Relaxed structures from a DFT study of interstitial H near the interface of Al2SiO5 on GaN(0001)

They can include metastable forms and reference structures, such as a clean host or a free molecule. Learned potentials proposed many of the starting structures, and made any amorphous part.

A periodic cell (Al30Ga75H5N75O76Si15, charge -1), relaxed in r2SCAN:
276
Lattice="11.4785 0 0 -0.4415 11.47 0 0.5053 -0.5656 23.5528" pbc="T T T"
N 3.599 0.92 0.032
N 1.014 10.129 0.045
N 0.475 1.66 0.059
N 2.706 3.957 0.091
N 8.088 5.55 0.077
N 10.298 7.842 0.061
N 7.256 8.602 0.058
N 9.398 10.868 0.079
Ga 8.474 0.725 0.494
Ga 5.398 1.488 0.494
Ga 7.583 3.728 0.544
Ga 3.659 7.536 0.528
Ga 10.694 3.001 0.647
Ga 4.519 4.51 0.582
Ga 1.431 5.293 0.634
Ga 9.89 6.003 0.612
Ga 6.707 6.821 0.628
Ga 5.864 9.834 0.562
Ga 2.836 10.548 0.592
Ga 2.251 2.186 0.692
Ga 0.601 8.326 0.657
Ga 8.956 9.078 0.729
Ga -0.314 11.375 0.719
N 8.48 0.685 2.479
N 5.402 1.442 2.477
N 7.605 3.737 2.514
N 3.621 7.559 2.529
N 5.854 9.878 2.531
N 2.296 2.188 2.618
N 10.696 2.978 2.596
N 4.514 4.495 2.553
N 1.433 5.293 2.586
N 9.834 6.037 2.57
N 6.729 6.806 2.586
N 0.569 8.329 2.591
N 8.957 9.097 2.644
N 2.763 10.614 2.556
N -0.338 11.374 2.638
Ga 6.722 0.187 3.17
Ga 3.649 0.92 3.2
Ga 8.916 2.465 3.179
Ga 5.838 3.226 3.162
Ga 2.754 3.994 3.201
Ga 11.148 4.766 3.224
Ga 8.055 5.522 3.185
Ga 4.948 6.286 3.173
Ga 1.89 7.061 3.24
Ga 10.283 7.812 3.241
Ga 7.164 8.591 3.209
Ga 4.084 9.337 3.179
Ga 1.01 10.111 3.246
Ga 9.358 10.895 3.233
Ga 0.532 1.696 3.258
N 6.721 0.185 5.13
N 8.924 2.461 5.135
N 5.833 3.232 5.12
N 8.054 5.522 5.141
N 4.939 6.29 5.129
N 4.064 9.349 5.141
N 3.627 0.928 5.158
N 0.535 1.689 5.204
N 2.738 3.988 5.158
N 11.143 4.761 5.17
N 1.864 7.064 5.186
N 10.27 7.828 5.185
N 7.158 8.594 5.16
N 0.984 10.117 5.194
N 9.366 10.887 5.178
Ga 8.484 0.686 5.804
Ga 5.388 1.456 5.779
Ga 2.308 2.207 5.821
Ga 10.687 2.977 5.798
Ga 7.598 3.736 5.772
Ga 4.507 4.509 5.776
Ga 1.431 5.275 5.813
Ga 9.819 6.042 5.799
Ga 6.705 6.793 5.761
Ga 3.637 7.568 5.808
Ga 8.929 9.095 5.811
Ga 5.821 9.869 5.782
Ga 2.749 10.617 5.835
Ga 11.571 -0.095 5.854
Ga 0.552 8.341 5.854
N 5.368 1.467 7.722
N 10.69 2.979 7.744
N 7.595 3.734 7.722
N 4.491 4.509 7.723
N 9.829 6.052 7.743
N 6.692 6.785 7.699
N 5.8 9.877 7.725
N 11.554 -0.104 7.821
N 8.493 0.683 7.752
N 2.292 2.204 7.785
N 1.428 5.284 7.759
N 3.627 7.565 7.751
N 0.553 8.36 7.805
N 8.925 9.086 7.762
N 2.727 10.615 7.798
Ga 6.701 0.2 8.337
Ga 8.045 5.539 8.318
Ga 7.126 8.576 8.328
Ga 3.628 0.923 8.422
Ga 0.512 1.694 8.413
Ga 8.93 2.475 8.384
Ga 5.813 3.251 8.369
Ga 2.741 4.005 8.405
Ga 11.144 4.762 8.379
Ga 4.932 6.282 8.401
Ga 1.872 7.07 8.437
Ga 10.272 7.834 8.435
Ga 4.05 9.33 8.442
Ga 0.977 10.128 8.526
Ga 9.333 10.854 8.459
N 8.066 5.556 10.239
N 7.079 8.563 10.229
N 6.688 0.234 10.252
N 8.939 2.492 10.339
N 5.804 3.268 10.311
N 11.154 4.757 10.322
N 4.922 6.258 10.346
N 3.621 0.919 10.384
N 0.486 1.686 10.369
N 2.726 4.003 10.367
N 1.871 7.073 10.365
N 10.304 7.836 10.392
N 4.035 9.303 10.394
N 9.279 10.829 10.449
N 0.96 10.166 10.537
Ga 5.385 1.468 10.945
Ga 2.271 2.204 10.904
Ga 7.588 3.802 10.86
Ga 9.82 6.045 10.89
Ga 6.7 6.789 10.886
Ga 5.82 9.881 10.867
Ga 8.412 0.712 10.959
Ga 10.69 3.006 11
Ga 4.488 4.516 11.05
Ga 1.424 5.308 10.975
Ga 8.834 8.986 11.046
Ga 11.466 -0.075 11.082
Ga 3.633 7.516 11.138
Ga 0.582 8.333 11.14
Ga 2.795 10.598 11.159
H 8.431 8.421 12.403
O 6.003 10.362 12.564
O 7.563 3.837 12.705
O 9.777 5.636 12.718
O 6.792 6.375 12.662
O 8.319 1.115 12.809
O 5.438 1.832 12.8
O 2.23 2.091 12.768
O 11.063 0.419 12.9
O 11.119 3.166 12.896
O 4.15 4.174 12.904
O 1.173 5.507 12.852
O 3.616 7.011 12.903
O 1.191 8.275 12.899
O 3.336 10.569 12.908
Al 7.089 2.276 13.41
Al 0.614 1.779 13.547
Al 11.161 4.844 13.498
Al 8.17 5.436 13.518
Al 3.864 2.283 13.617
O 10.368 8.792 13.608
Al 2.083 6.818 13.745
Al 9.483 0.221 13.848
O 8.125 10.144 13.956
Si 6.444 10.102 14.054
Al 6.343 7.072 14.257
Si 0.353 8.924 14.348
Si 4.249 4.84 14.419
O 1.296 10.323 14.426
Si 2.829 10.865 14.398
O 8.126 7.062 14.563
O 5.926 8.68 14.59
Al 8.929 8.65 14.62
O 3.462 0.969 14.717
O 5.551 5.638 14.847
O 8.692 4.508 14.924
O 6.467 -0.243 15.101
O 7.123 2.417 15.079
O 4.098 3.316 15.126
O 2.931 5.564 15.095
O 1.015 7.491 15.1
O 0.766 1.698 15.224
O 11.202 5.162 15.271
O 9.692 0.795 15.421
H 11.132 9.244 15.629
O 3.55 10.313 15.842
Si 9.77 4.739 16.02
O 8.768 9.206 16.262
Al 0.105 6.759 16.506
Al 5.626 -0.363 16.598
Al 1.117 0.798 16.596
Si 6.695 2.45 16.574
Al 3.645 2.395 16.699
O 5.331 1.533 16.825
O 10.092 3.352 16.866
O 1.791 3.492 16.929
Al 2.792 5.028 16.915
O 9.744 6.118 16.938
Al 9.516 1.371 16.981
O 0.834 10.575 17.004
O 6.635 3.893 17.241
O 2.734 0.988 17.336
O 1.495 6.136 17.436
Al 2.707 10.639 17.432
O 7.798 1.608 17.521
Al 0.256 3.233 17.665
O 4.017 3.884 17.734
O 3.923 6.634 17.703
O 6.745 6.762 17.726
O 11.262 8.049 17.678
Si 8.231 9.681 17.668
O 6.609 10.111 17.651
O 11.333 1.39 17.877
O 9.437 -0.301 18.126
Si 0.461 9.404 18.088
Al 8.474 6.734 18.192
O 4.298 10.802 18.197
O 2.11 9.058 18.27
Si 5.356 6.896 18.514
Al 2.417 7.298 18.452
Al 5.559 4.073 18.588
O 8.504 8.457 18.703
O 11.338 4.078 19.14
Al 10.764 0.147 19.223
Al 5.559 10.053 19.159
O 8.861 5.312 19.254
O 5.059 8.308 19.285
O 11.275 10.21 19.289
Al 7.547 1.72 19.363
O 9.164 2.539 19.469
O 6.201 2.801 19.64
Si 9.786 4.084 19.646
O 5.407 5.58 19.552
O 7.176 0.043 19.915
O 2.087 6.95 20.068
O 10.689 0.894 20.89
O 5.391 10.036 21.055
O 1.782 -0.369 21.327
O 7.657 1.93 21.343
O 1.424 2.562 21.313
O 10.138 3.808 21.282
O 2.348 4.72 21.32
O 9.405 7.312 21.291
O 4.616 2.596 21.421
O 6.388 7.485 21.355
O 2.959 9.044 21.366
O 8.074 9.845 21.351
Al 9.439 2.135 21.512
Si 6.248 2.915 21.506
O 6.717 4.456 21.499
Al 5.699 5.863 21.491
O 0.272 6.005 21.463
Si 2.461 6.347 21.5
O 4.087 6.681 21.502
Al 4.645 8.445 21.495
O 0.266 8.635 21.46
Si 6.793 10.803 21.461
Al 0.472 4.226 21.572
Al 7.953 8.134 21.716
Al 0.834 0.981 21.75
Al 3.058 3.193 21.797
Si 1.548 9.587 21.82
Si 10.891 7.308 21.851
H 4.049 0.353 22.564
H 8.556 4.997 22.609
H 9.906 10.222 22.612
N 7.199 -0.346 23.248
N 9.478 1.932 23.419
N 6.325 2.684 23.419
N 2.334 6.518 23.368
N 11.705 4.166 23.517
N 5.491 5.708 23.527
N 4.653 8.739 23.484

A periodic cell (Al30Ga75H5N75O76Si15, charge -1), relaxed in r2SCAN:
276
Lattice="11.4785 0 0 -0.4415 11.47 0 0.5053 -0.5656 23.5528" pbc="T T T"
N 3.622 0.952 0.025
N 11.227 4.748 0.002
N 4.981 6.316 0.004
N 7.257 8.596 0.025
N 1.021 10.151 0.047
N 0.514 1.673 0.074
N 2.74 3.986 0.117
N 8.119 5.56 0.07
N 10.319 7.859 0.096
N 9.411 10.877 0.072
Ga 8.49 0.743 0.462
Ga 5.43 1.514 0.467
Ga 7.629 3.733 0.521
Ga 3.659 7.58 0.533
Ga 5.884 9.851 0.536
Ga 4.551 4.54 0.598
Ga 9.905 6.02 0.633
Ga 6.722 6.828 0.622
Ga 2.847 10.584 0.586
Ga 2.282 2.213 0.701
Ga 10.731 3.005 0.665
Ga 1.466 5.323 0.665
Ga 0.615 8.354 0.687
Ga 8.947 9.09 0.714
Ga -0.307 11.393 0.721
N 8.493 0.709 2.465
N 5.421 1.464 2.469
N 7.63 3.754 2.511
N 3.635 7.591 2.544
N 5.867 9.897 2.518
N 2.317 2.211 2.628
N 10.716 2.995 2.609
N 4.536 4.521 2.571
N 1.452 5.315 2.61
N 9.847 6.054 2.587
N 6.744 6.823 2.585
N 0.58 8.356 2.617
N 8.959 9.118 2.637
N 2.777 10.641 2.555
N -0.327 11.396 2.641
Ga 6.737 0.204 3.157
Ga 3.673 0.945 3.198
Ga 8.931 2.482 3.177
Ga 5.862 3.245 3.158
Ga 2.778 4.015 3.208
Ga 11.165 4.782 3.229
Ga 8.061 5.537 3.186
Ga 4.964 6.314 3.178
Ga 1.908 7.086 3.249
Ga 10.285 7.837 3.239
Ga 7.168 8.61 3.202
Ga 4.101 9.366 3.18
Ga 1.025 10.14 3.247
Ga 9.364 10.918 3.22
Ga 0.551 1.716 3.259
N 6.731 0.2 5.128
N 8.935 2.481 5.141
N 5.845 3.25 5.127
N 8.05 5.543 5.146
N 4.954 6.315 5.144
N 4.078 9.376 5.15
N 3.643 0.952 5.162
N 0.548 1.714 5.203
N 2.754 4.009 5.165
N 11.154 4.773 5.173
N 1.878 7.081 5.195
N 10.267 7.849 5.187
N 7.157 8.614 5.159
N 0.996 10.145 5.195
N 9.371 10.914 5.17
Ga 11.578 -0.066 5.839
Ga 8.487 0.708 5.803
Ga 5.406 1.473 5.783
Ga 2.319 2.231 5.818
Ga 10.698 2.992 5.806
Ga 7.607 3.755 5.774
Ga 4.519 4.531 5.781
Ga 1.441 5.287 5.809
Ga 9.821 6.048 5.777
Ga 6.715 6.823 5.78
Ga 3.651 7.594 5.809
Ga 0.558 8.362 5.828
Ga 8.92 9.126 5.796
Ga 5.834 9.89 5.799
Ga 2.763 10.642 5.833
N 5.386 1.48 7.733
N 7.601 3.753 7.729
N 4.495 4.536 7.738
N 9.822 6.041 7.713
N 6.699 6.825 7.737
N 8.907 9.128 7.747
N 11.561 -0.067 7.803
N 8.488 0.706 7.757
N 2.296 2.232 7.78
N 10.7 2.988 7.761
N 1.432 5.286 7.756
N 3.636 7.594 7.757
N 0.549 8.373 7.776
N 5.813 9.893 7.758
N 2.737 10.643 7.8
Ga 8.046 5.555 8.325
Ga 10.239 7.836 8.332
Ga 6.71 0.211 8.375
Ga 3.631 0.966 8.411
Ga 0.533 1.715 8.434
Ga 8.934 2.49 8.388
Ga 5.819 3.271 8.364
Ga 2.746 4.018 8.424
Ga 11.146 4.777 8.378
Ga 4.933 6.309 8.416
Ga 1.874 7.074 8.389
Ga 7.139 8.612 8.391
Ga 9.348 10.893 8.441
Ga 4.058 9.358 8.452
Ga 0.969 10.152 8.47
N 10.227 7.819 10.238
N 6.703 0.235 10.31
N 8.942 2.502 10.349
N 5.805 3.291 10.303
N 11.153 4.767 10.331
N 8.056 5.568 10.252
N 1.855 7.066 10.315
N 7.111 8.608 10.34
N 3.622 0.977 10.358
N 0.52 1.706 10.412
N 2.729 4.015 10.398
N 4.908 6.301 10.378
N 4.034 9.341 10.415
N 9.312 10.89 10.42
N 0.932 10.166 10.477
Ga 5.391 1.493 10.94
Ga 7.585 3.807 10.853
Ga 9.822 6.061 10.88
Ga 6.696 6.804 10.905
Ga 0.497 8.317 10.896
Ga 8.44 0.731 10.987
Ga 2.292 2.227 11.005
Ga 10.694 3.011 11.006
Ga 1.419 5.315 10.992
Ga 8.9 9.041 11.008
Ga 5.809 9.912 10.98
Ga 11.485 -0.048 11.108
Ga 4.497 4.535 11.054
Ga 3.577 7.556 11.115
Ga 2.749 10.651 11.063
H 9.064 8.777 12.5
O 0.324 7.844 12.63
O 7.584 3.823 12.695
O 9.786 5.636 12.723
O 6.812 6.41 12.687
O 5.828 10.334 12.719
O 5.515 1.861 12.782
O 3.029 11.016 12.796
O 8.373 1.048 12.873
O 2.26 2.104 12.921
O 11.072 3.117 12.905
O 4.206 4.232 12.902
O 1.22 5.312 12.899
O 3.378 7.187 12.888
O 11.117 0.368 12.988
Al 7.159 2.267 13.438
Al 11.132 4.786 13.516
Al 8.17 5.44 13.494
Al 0.597 1.809 13.66
Al 3.962 2.139 13.668
Al 9.499 0.077 13.919
Al 2.14 6.508 13.868
Si 0.331 8.548 14.067
O 1.499 9.595 14.058
O 8.031 10.046 14.08
Si 6.346 10.039 14.194
Al 6.359 7.027 14.319
Si 2.531 10.859 14.333
Si 4.326 4.737 14.452
O 8.126 7.047 14.614
O 10.407 9.013 14.598
H 1.695 0.216 14.704
O 5.85 8.591 14.672
O 3.925 0.797 14.796
O 8.606 4.482 14.88
O 5.607 5.563 14.874
O 0.887 7.258 14.985
Al 8.771 8.641 14.979
O 7.084 2.31 15.118
O 4.095 3.246 15.121
O 3.022 5.524 15.119
O 6.434 -0.363 15.317
O 11.149 4.982 15.327
O 0.561 2.063 15.397
O 9.816 0.559 15.514
O 3.245 10.186 15.723
Si 9.645 4.613 16.025
Al 4.996 0.025 16.149
Al 0.968 0.658 16.371
Al 11.51 6.595 16.509
Si 6.677 2.434 16.63
O 8.535 9.113 16.575
O 9.908 3.168 16.736
Al 3.507 2.502 16.808
O 0.668 10.425 16.761
O 5.216 1.687 16.9
O 1.935 3.535 16.872
O 9.674 6.001 16.928
Al 9.451 1.21 17.045
Al 2.858 5.094 16.991
O 2.606 0.918 17.145
Al 0.254 3.079 17.162
O 6.688 3.907 17.246
Al 2.537 10.54 17.325
O 1.514 6.192 17.405
O 11.128 8.03 17.442
O 7.74 1.549 17.564
O 3.931 6.599 17.637
O 11.325 1.281 17.77
O 4.056 3.942 17.796
O 6.749 6.79 17.872
Si 0.333 9.342 17.949
O 4.179 10.786 17.952
Si 8.245 9.554 18.062
O 1.983 9.023 18.185
O 9.433 -0.361 18.282
Al 8.505 6.637 18.286
O 6.712 9.873 18.267
Al 2.464 7.33 18.445
Al 5.612 4.111 18.607
Si 5.304 6.883 18.556
O 11.37 4.02 18.655
O 8.726 8.268 18.96
Al 5.243 9.949 19.063
Al 10.832 0.175 19.221
O 11.304 10.188 19.192
O 8.934 5.182 19.251
O 4.729 8.238 19.297
Al 7.636 1.821 19.413
O 9.32 2.442 19.374
Si 9.973 3.986 19.444
O 5.328 5.587 19.591
O 6.274 2.886 19.664
O 2.095 6.944 20.037
O 7.339 0.307 20.188
O 10.787 0.896 20.902
O 5.369 10.075 20.933
O 10.415 3.77 21.082
O 1.794 -0.362 21.306
O 6.344 7.536 21.302
O 2.93 9.059 21.349
O 8.068 9.788 21.342
O 7.839 2.323 21.371
O 1.528 2.575 21.354
O 4.701 2.682 21.433
O 2.393 4.745 21.355
O 9.422 7.189 21.373
Si 6.809 10.775 21.424
Al 9.573 2.183 21.481
Si 6.335 3.043 21.513
O 6.711 4.602 21.537
Al 5.636 5.93 21.524
O 0.402 6.052 21.532
Si 2.407 6.383 21.51
Al 4.619 8.484 21.477
O 0.232 8.659 21.469
O 4.039 6.732 21.552
Al 0.585 4.235 21.661
Al 7.962 8.084 21.653
Al 0.901 1.008 21.764
Al 3.141 3.231 21.819
Si 1.529 9.602 21.821
Si 10.912 7.308 21.894
H 4.068 0.384 22.558
H 8.574 5.031 22.602
H 9.927 10.23 22.606
N 7.212 -0.344 23.223
N 9.543 1.949 23.41
N 6.362 2.724 23.433
N 2.339 6.546 23.413
N 4.658 8.782 23.466

A periodic cell (Al30Ga75H5N75O76Si15, charge -1), relaxed in r2SCAN:
276
Lattice="11.4785 0 0 -0.4415 11.47 0 0.5053 -0.5656 23.5528" pbc="T T T"
N 3.573 0.877 0.006
N 0.469 1.624 0.033
N 2.717 3.919 0.045
N 7.202 8.578 0.033
N 0.949 10.093 0.043
N 9.346 10.838 0.049
N 8.068 5.517 0.073
N 10.258 7.817 0.06
Ga 8.419 0.682 0.472
Ga 5.37 1.463 0.467
Ga 7.557 3.698 0.538
Ga 4.526 4.458 0.535
Ga 3.621 7.476 0.508
Ga 5.804 9.796 0.539
Ga 2.237 2.158 0.647
Ga 10.694 2.971 0.616
Ga 1.407 5.24 0.571
Ga 9.879 5.954 0.569
Ga 6.691 6.787 0.608
Ga 2.791 10.503 0.56
Ga 0.566 8.281 0.65
Ga 8.909 9.047 0.699
Ga -0.363 11.355 0.694
N 8.453 0.651 2.466
N 5.385 1.417 2.462
N 7.586 3.713 2.514
N 4.51 4.464 2.527
N 1.423 5.254 2.547
N 9.821 6.003 2.546
N 3.611 7.519 2.522
N 5.829 9.846 2.514
N 2.744 10.581 2.533
N 2.289 2.162 2.583
N 10.688 2.951 2.574
N 6.717 6.778 2.57
N 0.551 8.294 2.586
N 8.932 9.068 2.62
N -0.362 11.349 2.617
Ga 6.698 0.153 3.144
Ga 8.905 2.438 3.138
Ga 5.824 3.198 3.146
Ga 3.633 0.892 3.161
Ga 0.525 1.674 3.214
Ga 2.749 3.967 3.16
Ga 11.142 4.738 3.186
Ga 8.043 5.497 3.162
Ga 4.942 6.251 3.151
Ga 1.879 7.019 3.207
Ga 10.259 7.78 3.206
Ga 7.141 8.562 3.182
Ga 4.065 9.3 3.152
Ga 0.991 10.082 3.206
Ga 9.335 10.866 3.2
N 6.71 0.154 5.113
N 3.624 0.906 5.127
N 8.922 2.446 5.107
N 5.828 3.211 5.116
N 2.746 3.97 5.133
N 11.144 4.742 5.141
N 8.044 5.507 5.13
N 4.95 6.266 5.123
N 7.151 8.565 5.139
N 4.068 9.319 5.128
N 0.54 1.677 5.163
N 1.869 7.034 5.164
N 10.258 7.801 5.161
N 0.984 10.094 5.159
N 9.358 10.864 5.15
Ga 5.383 1.432 5.746
Ga 7.596 3.721 5.743
Ga 11.573 -0.107 5.785
Ga 8.475 0.671 5.753
Ga 2.311 2.19 5.779
Ga 10.69 2.958 5.752
Ga 4.507 4.494 5.766
Ga 1.432 5.246 5.778
Ga 9.813 6.01 5.764
Ga 6.707 6.779 5.766
Ga 3.644 7.537 5.786
Ga 0.549 8.313 5.795
Ga 8.914 9.071 5.772
Ga 5.828 9.834 5.766
Ga 2.754 10.593 5.785
N 11.575 -0.098 7.745
N 8.49 0.68 7.702
N 5.374 1.446 7.696
N 10.71 2.968 7.705
N 7.601 3.729 7.707
N 4.504 4.513 7.734
N 1.44 5.259 7.734
N 9.824 6.013 7.715
N 6.709 6.79 7.731
N 3.654 7.537 7.744
N 8.917 9.073 7.73
N 5.837 9.836 7.725
N 2.311 2.197 7.752
N 0.556 8.334 7.752
N 2.753 10.597 7.752
Ga 6.707 0.172 8.293
Ga 8.951 2.467 8.319
Ga 5.82 3.231 8.329
Ga 11.157 4.745 8.348
Ga 8.046 5.527 8.325
Ga 10.258 7.805 8.343
Ga 3.632 0.909 8.377
Ga 0.534 1.689 8.366
Ga 2.753 3.988 8.391
Ga 4.966 6.276 8.44
Ga 1.886 7.048 8.373
Ga 7.158 8.562 8.4
Ga 4.079 9.312 8.399
Ga 0.985 10.122 8.413
Ga 9.357 10.859 8.352
N 6.698 0.202 10.209
N 3.629 0.905 10.349
N 0.526 1.697 10.333
N 8.98 2.492 10.278
N 5.815 3.249 10.277
N 11.185 4.749 10.304
N 8.065 5.535 10.271
N 1.886 7.069 10.308
N 10.268 7.795 10.279
N 4.085 9.298 10.344
N 9.329 10.874 10.303
N 2.747 3.992 10.373
N 4.988 6.27 10.437
N 7.16 8.558 10.374
N 0.967 10.164 10.405
Ga 8.442 0.705 10.816
Ga 7.605 3.748 10.784
Ga 5.398 1.443 10.884
Ga 2.294 2.186 10.923
Ga 9.84 6.021 10.859
Ga 0.541 8.334 10.901
Ga 5.84 9.887 10.928
Ga 11.496 -0.064 10.985
Ga 10.727 2.997 10.977
Ga 4.511 4.496 11.037
Ga 1.451 5.316 10.959
Ga 8.944 9.062 11.001
Ga 2.79 10.572 11.031
Ga 6.771 6.773 11.051
Ga 3.629 7.547 11.104
H 9.199 9.041 12.506
O 7.605 3.7 12.65
O 5.943 10.448 12.625
O 8.294 0.99 12.663
O 5.443 1.812 12.732
O 9.819 5.582 12.696
O 0.604 8.281 12.712
O 11.068 0.355 12.82
O 2.26 1.971 12.803
O 3.171 10.324 12.799
O 11.17 3.146 12.891
O 4.194 4.196 12.895
O 1.232 5.498 12.853
O 7.165 6.467 12.891
O 3.463 7.189 12.867
Al 7.107 2.132 13.352
Al 8.254 5.145 13.45
Al 11.219 4.836 13.492
Al 0.582 1.714 13.589
Al 3.895 2.2 13.613
Al 9.444 0.081 13.673
Al 2.168 6.681 13.857
Si 6.316 10.018 14.109
O 8.01 10.059 14.132
Si 0.397 8.924 14.164
O 1.155 10.354 14.312
Si 2.746 10.717 14.279
Si 4.317 4.776 14.435
O 5.728 8.569 14.43
Al 6.525 7.061 14.519
O 3.811 0.728 14.608
O 10.398 9.06 14.695
O 5.637 5.56 14.832
O 7.052 2.417 14.997
O 8.835 4.581 14.985
O 1.143 7.678 15.016
O 9.52 0.909 15.122
O 4.006 3.263 15.085
O 3.031 5.6 15.099
O 11.289 5.377 15.199
O 5.937 11.09 15.245
O 0.856 1.702 15.251
O 8.027 7.424 15.313
Al 8.8 8.945 15.32
O 3.311 10.137 15.735
Si 9.951 4.84 16.084
Al 5.015 0.052 16.192
Al 0.144 6.896 16.439
Si 6.79 2.433 16.542
Al 9.124 0.405 16.686
Al 1.097 0.991 16.774
O 5.291 1.745 16.78
Al 3.624 2.631 16.825
O 8.66 10.037 16.756
O 0.805 10.703 16.908
O 10.464 3.65 17.011
Al 2.93 5.248 16.998
O 9.849 6.221 16.973
O 2.883 1.023 17.124
O 1.986 3.668 17.078
O 6.898 3.863 17.229
H 10.575 0.596 17.297
O 11.175 8.333 17.314
O 7.749 1.36 17.394
O 1.547 6.356 17.38
Al 2.594 10.611 17.359
O 4.25 4.086 17.667
O 3.951 6.699 17.67
Al 0.471 3.398 17.928
O 6.749 6.806 17.921
O 4.254 10.806 17.943
Si 0.321 9.587 18.013
Al 8.523 6.668 18.215
O 1.959 9.174 18.328
O 6.654 9.645 18.311
O 0.53 1.678 18.356
Si 8.226 9.723 18.361
Al 2.498 7.468 18.498
Al 5.798 4.121 18.563
Si 5.315 6.923 18.628
O 8.851 8.308 18.778
O 9.06 -0.198 18.939
Al 10.728 0.55 19.137
O 11.07 10.418 19.135
O 8.86 5.206 19.202
Al 5.276 10.1 19.205
Al 7.7 1.496 19.297
O 9.311 2.435 19.327
O 11.437 4.178 19.44
O 4.678 8.26 19.385
O 6.408 2.784 19.565
Si 9.784 3.996 19.646
O 5.378 5.553 19.586
O 6.718 0.146 20.033
O 2.056 6.866 20
O 10.73 0.951 20.973
O 5.174 9.973 21.111
O 7.859 9.8 21.244
O 1.806 -0.429 21.294
O 7.756 1.893 21.302
O 1.501 2.512 21.276
O 4.673 2.679 21.295
O 10.03 3.775 21.307
O 2.303 4.699 21.298
O 9.331 7.25 21.33
O 6.314 7.438 21.301
Si 6.333 2.889 21.372
Al 0.451 4.2 21.398
O 0.127 8.664 21.426
O 2.813 8.836 21.416
Si 6.585 10.767 21.447
O 6.767 4.442 21.476
Al 5.665 5.796 21.498
O 0.292 6.036 21.491
Si 2.379 6.331 21.482
O 4.029 6.582 21.526
Al 4.546 8.342 21.466
Al 9.478 2.088 21.611
Al 0.881 0.954 21.708
Al 3.092 3.194 21.737
Al 7.867 8.102 21.69
Si 1.459 9.533 21.821
Si 10.83 7.295 21.852
H 4.028 0.3 22.537
H 8.525 4.947 22.604
H 9.881 10.21 22.581
N 7.13 -0.396 23.236
N 6.33 2.636 23.371
N 11.685 4.122 23.449
N 2.295 6.477 23.378
N 9.453 1.893 23.486
N 5.481 5.665 23.517
N 4.596 8.678 23.48
